Compound  Symmetry  System  Method  Remark  Result
Si3N4/Al0.25Ga0.75N (polar faces)  -  N atom (bonded to 1 Al at 1.89 Å and 3 Ga at 1.95 Å; 1.4 Å into the Al0.25Ga0.75N from the interface at the metal face (0001) of Al0.25Ga0.75N) in a stack  r²SCAN ΔSCF on HSE06 geometries  atoms' shifts narrowly missed their lab check; one small model of the interface  core-level shift (CLS) of N 1s from its mean binding energy at interior sites of the Al0.25Ga0.75N -0.06 eV
HfO2 (amorphous, 6.7 surface OH per nm²)  -  N atom (bonded to H and 2 C; donating an H bond to O) of intact adsorbed imidazole, at a coverage of 0.84/nm²  r²SCAN ΔSCF on r²SCAN+rVV10 geometries  not checked against measurements; one small patch, and a learned potential made the glass  core-level N 1s binding-energy shift (relative to N bonded to H and 2 C in gaseous imidazole) -0.88 eV; initial-state part of the N 1s shift (relative to N bonded to H and 2 C in gaseous imidazole) 0.49 eV; final-state (screening) part of the N 1s shift (relative to N bonded to H and 2 C in gaseous imidazole) -1.37 eV
hydroxylated α-cristobalite SiO2(101) (single silanols, 4.9 OH/nm²)  -  N atom (in Cl2H2MoNO; bonded to 2 H and Mo; donating an H bond to O) of the adsorbed product of the step O-MoOCl3* + NH3 → O-MoOCl2(NH2)* + HCl (earlier: MoOCl4 binds at O-H and loses Cl as HCl), at a coverage of 0.61/nm²  HSE06 ΔSCF on r²SCAN+rVV10 geometries  not checked against measurements; the product may have lower forms; less sure, as electrons probably drifted into a level that the hole pulls down  N 1s CLS relative to N coordinated to 3 H in an isolated NH3 molecule -1.07 eV
clean Si(100)-p(2×2) with buckled dimers  -  N atom (bonded to 2 C and Si, and to Si of the surface; one of 2 alike) of intact adsorbed SiH(NMe2)3, at a coverage of 0.85/nm²  r²SCAN ΔSCF on r²SCAN+rVV10 geometries  not checked against measurements; at best metastable, as a reacted form is lower  ΔBE(N 1s) vs. N bonded to 2 C and Si in SiH(NMe2)3(g) 2.18 eV; initial-state N 1s CLS (ref.: N bonded to 2 C and Si in gas-phase TDMAS, SiH(NMe2)3) 4.38 eV; final-state (screening) part of the N 1s shift (relative to N bonded to 2 C and Si in gaseous SiH(NMe2)3) -2.20 eV
α-GaN  -  pair made of the hydrogen interstitial and a germanium dopant on a gallium site, charge 0, atom: N with 3 Ga at 1.98 Å and 1 Ge at 2.02 Å, 2.0 Å from the defect  PBEsol ΔSCF on r²SCAN geometries  such values missed their lab check  N 1s core-electron binding energy shift (ΔCEBE) relative to the pristine lattice 0.18 eV
sinoite (Si2N2O)  -  carbon dopant on a nitrogen site, charge +1, atom: N with 3 Si at 1.72 to 1.76 Å, 2.8 Å from the defect  r²SCAN ΔSCF  such values missed their lab check; less sure, as charge may have moved towards the hole  N 1s core-electron binding energy shift (ΔCEBE) relative to the pristine lattice 0.59 eV; final-state contribution to the N 1s core-level shift relative to the perfect crystal -0.60 eV
bare Mo(110)  -  N atom (bonded to 3 Mo of the surface) of adsorbed atomic N, coverage 0.89 per nm²  r²SCAN ΔSCF on r²SCAN+rVV10 geometries  not checked against measurements  shift in N 1s core ionisation energy (binding energy plus adsorbate-free surface work function) relative to nitrogen attached to 3 H in NH3 gas -4.53 eV; initial-state (IS) shift of the N 1s core-electron binding energy from that of N attached to 3 H in gaseous NH3, corrected by adding the adsorbate-free surface's work function 1.20 eV; screening contribution to the N 1s binding energy shift with respect to N bound to 3 H in gaseous NH3, with the work function of the adsorbate-free surface added -5.73 eV
amorphous InGaZnO4 with 6.9 OH per nm²  -  N atom (bonded to 2 C and Hf) of intact adsorbed Hf(NMe2)4, coverage 0.86 per nm²  r²SCAN ΔSCF on r²SCAN+rVV10 geometries  not checked against measurements; one small patch, and a learned potential made the glass; the surface is metastable, as it has a lower form  N 1s binding energy shift relative to N bonded to 2 C and one Hf in gas-phase TDMAH -0.62 eV; initial-state N 1s binding energy shift (vs. N bound to 2 C and Hf in gaseous TDMAH) 0.17 eV; core-hole screening contribution to the N 1s core-level shift with respect to N bound to 2 C and Hf in gas-phase TDMAH -0.79 eV
β-Si3N4  -  pair made of a vacancy on the silicon sublattice and a germanium dopant on a silicon site, charge -2, on the N site with 3 Si at 1.73 Å, atom: N with 1 N at 1.49 Å, 1 Si at 1.76 Å and 1 Ge at 1.80 Å, part of the defect  PBEsol ΔSCF on r²SCAN geometries  such values missed their lab check  N 1s core-level shift with respect to the site-averaged pristine bulk value 0.19 eV
pristine CoSi2(111) terminated by a complete Si–Co–Si triple layer  -  N atom (bonded to 2 C and Ti, and to Si of the surface; one of 3 alike) of intact adsorbed Ti(NMe2)4, at a coverage of 0.91/nm²  r²SCAN ΔSCF on r²SCAN+rVV10 geometries  not checked against measurements  Fermi-referenced N 1s BE plus the adsorbate-free surface's work function, minus the 1s BE of nitrogen bonded to 2 C and Ti in gas-phase TDMAT 1.33 eV; initial-state part of the N 1s shift (relative to N bonded to 2 C and Ti in gaseous Ti(NMe2)4, after adding the adsorbate-free surface's work function) 3.37 eV; final-state (screening) part of the N 1s shift (relative to N bonded to 2 C and Ti in gaseous Ti(NMe2)4, after adding the adsorbate-free surface's work function) -2.04 eV
wurtzite AlN  P63mc  S on N's site next to a vacancy of Al, charge -2, atom: N with 3 Al at 1.78 to 1.80 Å, 2.1 Å from the defect  r²SCAN ΔSCF  such values missed their lab check  N 1s core-electron binding energy shift (ΔCEBE) relative to the pristine lattice -2.67 eV; initial-state component of the nitrogen 1s XPS chemical shift, referenced to the defect-free host -2.56 eV; final-state contribution to the N 1s core-level shift relative to the perfect crystal -0.11 eV
pristine tungsten (110) substrate  -  N atom (bonded to 3 C, and to W of the surface) of intact adsorbed NMe3, at a coverage of 0.88/nm²  PBEsol ΔSCF on r²SCAN+rVV10 geometries  not checked against measurements  core-level N 1s binding-energy shift (relative to N bonded to 3 C in gaseous NMe3, after adding the adsorbate-free surface's work function) 0.44 eV
Si3N4 on the polar faces of GaN  -  N atom (bonded to 3 Si at 1.72 to 1.80 Å; 3.0 Å from the defect's centre; 4.2 Å into the amorphous Si3N4 from the interface at the Ga face (0001) of GaN) at an N vacancy (charge -1; 5.1 Å into the amorphous Si3N4 from the interface at the Ga face (0001) of GaN) in a stack  PBEsol ΔSCF on HSE06 geometries  atoms' shifts narrowly missed their lab check; one small model of the interface; includes a wider rearrangement of the stack  N 1s binding energy shift with respect to the same atom without the defect -0.87 eV; N 1s chemical shift due to initial-state effects, relative to the same atom in the defect-free system -0.52 eV; final-state contribution to the N 1s core-level shift relative to the same atom without the defect -0.35 eV
Ir(111) slab with a p(2×2) array of O adatoms in threefold fcc positions (¼ monolayer)  -  N atom (in C6H19N3Si; bonded to 2 C and Si) of reacted SiH(NMe2)3 (rearranged), at a coverage of 0.98/nm²  RPBE ΔSCF on r²SCAN+rVV10 geometries  not checked against measurements; other products may be lower; the hole is probably overscreened in this small cell  N 1s binding energy shift with respect to N bound to 2 C and one Si in gaseous tris(dimethylamino)silane after addition of the adsorbate-free substrate's work function 1.31 eV
pristine ruthenium (0001) substrate  -  N atom (bonded to H and 2 C, and to Ru of the surface) of intact adsorbed HNMe2, at a coverage of 0.99/nm²  r²SCAN ΔSCF on r²SCAN+rVV10 geometries  not checked against measurements  core-level N 1s binding-energy shift (relative to N bonded to H and 2 C in gaseous HNMe2, after adding the adsorbate-free surface's work function) 0.08 eV; initial-state part of the N 1s shift (relative to N bonded to H and 2 C in gaseous HNMe2, after adding the adsorbate-free surface's work function) 3.16 eV; final-state (screening) part of the N 1s shift (relative to N bonded to H and 2 C in gaseous HNMe2, after adding the adsorbate-free surface's work function) -3.08 eV
clean MgO(100) surface  -  N atom (bonded to 2 C and Ti, and to Mg of the surface; N-C 1.46 Å, N-Ti 1.96 Å, N-surface Mg 2.36 Å) of intact adsorbed Ti(NMe2)4, at a coverage of 0.71/nm²  r²SCAN ΔSCF on r²SCAN+rVV10 geometries  not checked against measurements  N 1s binding energy shift relative to N bonded to 2 C and Ti in gas-phase TDMAT -0.04 eV; initial-state part of the N 1s shift (relative to N bonded to 2 C and Ti in gaseous Ti(NMe2)4) 0.84 eV; final-state (screening) part of the N 1s shift (relative to N bonded to 2 C and Ti in gaseous Ti(NMe2)4) -0.88 eV